Se on N's site in wurtzite GaN (P63mc) (charge +1, no free-carrier scattering, 1e20 defects/cm³) was studied in PBEsol (partly with r2SCAN force constants) + T-matrix and Boltzmann transport (remark: the same calculation in r2SCAN missed its lab check on dopants that give free carriers), where its mean phonon-defect scattering rate at 1 THz (mass perturbation only) equals 0.044 ns⁻¹, its mean phonon-defect scattering rate at 1.5 THz (mass perturbation only) equals 0.24 ns⁻¹, its mean phonon-defect scattering rate at 2 THz (mass perturbation only) equals 0.84 ns⁻¹, its mean phonon-defect scattering rate at 3 THz (mass perturbation only) equals 6.4 ns⁻¹, its mean phonon-defect scattering rate at 4 THz (mass perturbation only) equals 31 ns⁻¹ and its mean phonon-defect scattering rate at 6 THz (mass perturbation only) equals 12 ns⁻¹.
Within PBEsol (partly with r2SCAN force constants) + T-matrix and Boltzmann transport, Zn on Mg's site in MgO (Fm-3m) (neutral, 1e20 defects/cm³) (remark: the same calculation in r2SCAN missed its lab check) is found to have a mean phonon-defect scattering rate at 2 THz (mass perturbation only) of 0.35 ns⁻¹, a mean phonon-defect scattering rate at 3 THz (mass perturbation only) of 2.6 ns⁻¹, a mean phonon-defect scattering rate at 4 THz (mass perturbation only) of 16 ns⁻¹, a mean phonon-defect scattering rate at 6 THz (mass perturbation only) of 160 ns⁻¹, a mean phonon-defect scattering rate at 8 THz (mass perturbation only) of 32 ns⁻¹ and a mean phonon-defect scattering rate at 12 THz (mass perturbation only) of 18 ns⁻¹.
Within PBEsol (partly with r2SCAN force constants) + T-matrix and Boltzmann transport, H_{N} in boron nitride (F-43m) (1E20 defects/cm3 of charge -2, H shifted off its lattice site (interstitial-like, adjacent vacancy), phonon scattering by carriers not included) (remark: the same calculation in r2SCAN missed its lab check on dopants that give free carriers; from a small supercell, whose images affect the defect strongly; rough, as a distortion around the defect is nearly unstable) is found to have a mean phonon-defect scattering rate at 3 THz (mass perturbation only) of 0.024 ns⁻¹, a mean phonon-defect scattering rate at 4 THz (mass perturbation only) of 0.074 ns⁻¹, a mean phonon-defect scattering rate at 6 THz (mass perturbation only) of 0.36 ns⁻¹, a mean phonon-defect scattering rate at 8 THz (mass perturbation only) of 1.1 ns⁻¹, a mean phonon-defect scattering rate at 12 THz (mass perturbation only) of 4.9 ns⁻¹ and a mean phonon-defect scattering rate at 16 THz (mass perturbation only) of 18 ns⁻¹.
Within PBEsol (partly with r2SCAN force constants) + T-matrix and Boltzmann transport, P_{Al} in aluminum nitride (1×10²⁰ cm⁻³ of defects in the +2 charge state, neglecting phonon-carrier scattering) (remark: the same calculation in r2SCAN missed its lab check on dopants that give free carriers) is found to have a mean phonon-defect scattering rate at 2 THz (mass perturbation only) of 0.0030 ns⁻¹, a mean phonon-defect scattering rate at 3 THz (mass perturbation only) of 0.016 ns⁻¹, a mean phonon-defect scattering rate at 4 THz (mass perturbation only) of 0.057 ns⁻¹, a mean phonon-defect scattering rate at 6 THz (mass perturbation only) of 0.50 ns⁻¹, a mean phonon-defect scattering rate at 8 THz (mass perturbation only) of 2.2 ns⁻¹ and a mean phonon-defect scattering rate at 12 THz (mass perturbation only) of 2.6 ns⁻¹.
Within PBEsol (partly with r2SCAN force constants) + T-matrix and Boltzmann transport, P_{O} in beta-gallium(III) oxide (3-fold O site (bonded to 2 tetrahedral Ga), q = -1, off-site P, without phonon–carrier scattering, defect density 1e20 cm⁻³) (remark: the same calculation in r2SCAN missed its lab check on dopants that give free carriers; the longest shear waves are probably too slow) is found to have a mean phonon-defect scattering rate at 1 THz (mass perturbation only) of 0.0040 ns⁻¹.
Within r2SCAN + T-matrix and Boltzmann transport, Be_{Si} in 4H-silicon carbide (polytype 4H, site Si_h, q = -2, N_def = 1E20 cm^-3, carrier scattering excluded) (remark: this method missed its lab check on dopants that give free carriers; the change in the bonds probably reaches beyond the atoms calculated) is found to have a mean phonon-defect scattering rate at 2 THz (mass perturbation only) of 0.032 ns⁻¹, a mean phonon-defect scattering rate at 3 THz (mass perturbation only) of 0.16 ns⁻¹, a mean phonon-defect scattering rate at 4 THz (mass perturbation only) of 0.49 ns⁻¹, a mean phonon-defect scattering rate at 6 THz (mass perturbation only) of 2.5 ns⁻¹, a mean phonon-defect scattering rate at 8 THz (mass perturbation only) of 9.0 ns⁻¹ and a mean phonon-defect scattering rate at 12 THz (mass perturbation only) of 63 ns⁻¹.
Within r2SCAN + T-matrix and Boltzmann transport, P_{Si} in beta-silicon nitride (1E20 defects/cm3 of charge -1, P shifted off its lattice site (interstitial-like, adjacent vacancy), phonon scattering by carriers not included) (remark: this method missed its lab check on dopants that give free carriers; this method makes the pure crystal's conductivity far too high) is found to have a mean phonon-defect scattering rate at 2 THz (mass perturbation only) of 0.0014 ns⁻¹, a mean phonon-defect scattering rate at 3 THz (mass perturbation only) of 0.0095 ns⁻¹, a mean phonon-defect scattering rate at 4 THz (mass perturbation only) of 0.024 ns⁻¹, a mean phonon-defect scattering rate at 6 THz (mass perturbation only) of 0.18 ns⁻¹, a mean phonon-defect scattering rate at 8 THz (mass perturbation only) of 0.63 ns⁻¹ and a mean phonon-defect scattering rate at 12 THz (mass perturbation only) of 0.78 ns⁻¹.
Gd_{Ga} in gallium arsenide (neutral defects at 1e20 cm⁻³) was studied in r2SCAN + T-matrix and Boltzmann transport (remark: this method missed its lab check), where its mean phonon-defect scattering rate at 0.5 THz (mass perturbation only) equals 0.019 ns⁻¹, its mean phonon-defect scattering rate at 1 THz (mass perturbation only) equals 0.46 ns⁻¹, its mean phonon-defect scattering rate at 1.5 THz (mass perturbation only) equals 6.8 ns⁻¹, its mean phonon-defect scattering rate at 2 THz (mass perturbation only) equals 47 ns⁻¹, its mean phonon-defect scattering rate at 3 THz (mass perturbation only) equals 19 ns⁻¹ and its mean phonon-defect scattering rate at 4 THz (mass perturbation only) equals 5.5 ns⁻¹.
H_{O} in c-indium(III) oxide (1×10²⁰ cm⁻³ of defects in the +1 charge state, neglecting phonon-carrier scattering) was studied in r2SCAN + T-matrix and Boltzmann transport (remark: this method missed its lab check on dopants that give free carriers; rough, as an atom is too loosely held to be harmonic), where its mean phonon-defect scattering rate at 0.5 THz (mass perturbation only) equals 0.00026 ns⁻¹, its mean phonon-defect scattering rate at 1 THz (mass perturbation only) equals 0.0039 ns⁻¹, its mean phonon-defect scattering rate at 1.5 THz (mass perturbation only) equals 0.018 ns⁻¹, its mean phonon-defect scattering rate at 2 THz (mass perturbation only) equals 0.055 ns⁻¹, its mean phonon-defect scattering rate at 3 THz (mass perturbation only) equals 0.19 ns⁻¹ and its mean phonon-defect scattering rate at 4 THz (mass perturbation only) equals 0.22 ns⁻¹.
Within r2SCAN + T-matrix and Boltzmann transport, Ir_{Al} in sapphire (aluminum oxide) (neutral defects at 1e20 cm⁻³) (remark: this method missed its lab check) is found to have a mean phonon-defect scattering rate at 2 THz (mass perturbation only) of 4.8 ns⁻¹, a mean phonon-defect scattering rate at 3 THz (mass perturbation only) of 84 ns⁻¹, a mean phonon-defect scattering rate at 4 THz (mass perturbation only) of 570 ns⁻¹, a mean phonon-defect scattering rate at 6 THz (mass perturbation only) of 83 ns⁻¹, a mean phonon-defect scattering rate at 8 THz (mass perturbation only) of 70 ns⁻¹ and a mean phonon-defect scattering rate at 12 THz (mass perturbation only) of 43 ns⁻¹.
Within HSE06 (partly with r2SCAN force constants) + T-matrix and Boltzmann transport, Zn_{Si} in silicon (1×10²⁰ cm⁻³ of defects in the -2 charge state, neglecting phonon-carrier scattering) (remark: the same calculation in r2SCAN missed its lab check on dopants that give free carriers) is found to have a mean phonon-defect scattering rate at 1 THz (mass perturbation only) of 0.049 ns⁻¹, a mean phonon-defect scattering rate at 1.5 THz (mass perturbation only) of 0.29 ns⁻¹, a mean phonon-defect scattering rate at 2 THz (mass perturbation only) of 1.2 ns⁻¹, a mean phonon-defect scattering rate at 3 THz (mass perturbation only) of 20 ns⁻¹, a mean phonon-defect scattering rate at 4 THz (mass perturbation only) of 67 ns⁻¹ and a mean phonon-defect scattering rate at 6 THz (mass perturbation only) of 33 ns⁻¹.
Within HSE06 (partly with r2SCAN force constants) + T-matrix and Boltzmann transport, Ti_{In} in indium phosphide (1×10²⁰ cm⁻³ of defects in the +1 charge state, neglecting phonon-carrier scattering) (remark: the same calculation in r2SCAN missed its lab check on dopants that give free carriers) is found to have a mean phonon-defect scattering rate at 0.5 THz (mass perturbation only) of 0.015 ns⁻¹, a mean phonon-defect scattering rate at 1 THz (mass perturbation only) of 0.28 ns⁻¹, a mean phonon-defect scattering rate at 1.5 THz (mass perturbation only) of 1.9 ns⁻¹, a mean phonon-defect scattering rate at 2 THz (mass perturbation only) of 10 ns⁻¹ and a mean phonon-defect scattering rate at 3 THz (mass perturbation only) of 61 ns⁻¹.
Within PBEsol (partly with r2SCAN force constants) + T-matrix and Boltzmann transport, Ca on Zn's site in ZnInGaO4 (R3m) (ordered model, neutral, 1e20 defects/cm³) (remark: the same calculation in r2SCAN missed its lab check; the real, disordered material conducts heat much less well) is found to have a mean phonon-defect scattering rate at 0.5 THz (mass perturbation only) of 0.00083 ns⁻¹, a mean phonon-defect scattering rate at 1 THz (mass perturbation only) of 0.014 ns⁻¹, a mean phonon-defect scattering rate at 1.5 THz (mass perturbation only) of 0.073 ns⁻¹, a mean phonon-defect scattering rate at 2 THz (mass perturbation only) of 0.30 ns⁻¹, a mean phonon-defect scattering rate at 3 THz (mass perturbation only) of 4.5 ns⁻¹ and a mean phonon-defect scattering rate at 4 THz (mass perturbation only) of 12 ns⁻¹.
A B-for-Zn substitution in ZnO (q = +1, n_def = 1 × 10²⁰ cm⁻³, no scattering by free carriers) was studied in r2SCAN + T-matrix and Boltzmann transport (remark: this method missed its lab check on dopants that give free carriers), where its mean phonon-defect scattering rate at 1.5 THz (mass perturbation only) equals 0.53 ns⁻¹, its mean phonon-defect scattering rate at 2 THz (mass perturbation only) equals 1.5 ns⁻¹, its mean phonon-defect scattering rate at 3 THz (mass perturbation only) equals 12 ns⁻¹ and its mean phonon-defect scattering rate at 4 THz (mass perturbation only) equals 31 ns⁻¹.
O on As's site in cubic BAs (F-43m) (charge -1, 2 unpaired electrons, O relaxed off the site, no free-carrier scattering, 1e20 defects/cm³) was studied in r2SCAN + T-matrix and Boltzmann transport (remark: this method missed its lab check on dopants that give free carriers; leaves out scattering by the defect's spin or reorientation), where its mean phonon-defect scattering rate at 1.5 THz (mass perturbation only) equals 0.13 ns⁻¹, its mean phonon-defect scattering rate at 2 THz (mass perturbation only) equals 0.40 ns⁻¹, its mean phonon-defect scattering rate at 3 THz (mass perturbation only) equals 1.9 ns⁻¹, its mean phonon-defect scattering rate at 4 THz (mass perturbation only) equals 6.4 ns⁻¹, its mean phonon-defect scattering rate at 6 THz (mass perturbation only) equals 37 ns⁻¹ and its mean phonon-defect scattering rate at 8 THz (mass perturbation only) equals 60 ns⁻¹.
C_{B} in zinc blende boron phosphide (1×10²⁰ cm⁻³ of defects in the +1 charge state, neglecting phonon-carrier scattering) was studied in HSE06 (partly with r2SCAN force constants) + T-matrix and Boltzmann transport (remark: the same calculation in r2SCAN missed its lab check on dopants that give free carriers), where its mean phonon-defect scattering rate at 1.5 THz (mass perturbation only) equals 5e-05 ns⁻¹, its mean phonon-defect scattering rate at 2 THz (mass perturbation only) equals 0.00016 ns⁻¹, its mean phonon-defect scattering rate at 3 THz (mass perturbation only) equals 0.00086 ns⁻¹, its mean phonon-defect scattering rate at 4 THz (mass perturbation only) equals 0.0029 ns⁻¹, its mean phonon-defect scattering rate at 6 THz (mass perturbation only) equals 0.022 ns⁻¹ and its mean phonon-defect scattering rate at 8 THz (mass perturbation only) equals 0.096 ns⁻¹.